Crystal	Space group	Case	Method	Remark	Enthalpy relative to the P6222 structure [meV/atom]
SnO2	#92	at 6 GPa	LAK	doubtful: it includes the strain energy of another functional's geometry	-857.1